DFT results

r2SCAN gives half-Heusler ScPtSb an AMSET input longitudinal modulus of 204 GPa, a high-frequency dielectric constant used as input to AMSET of 16.0, an AMSET input static dielectric constant ε0 of 18.7, an effective POP energy of 24 meV, a conduction-band deformation potential of 1.1 eV and an electron mobility μe at 300 K along the second-highest-mobility axis (AMSET) of 73 cm²/Vs.

vdW-DF-cx predicts that MoRuGe in F-43m has a volume of 17 Å3/atom.

a constant relaxation time in r2SCAN with spin-orbit coupling gives SrNd3ON3 in P4/mmm (temperature: 600) an undoped Seebeck coefficient at 600 K of -102 uV/K.

r2SCAN+rVV10 gives Ag3AuS2 in C2/m an enthalpy of formation of -0.1 eV atom⁻¹.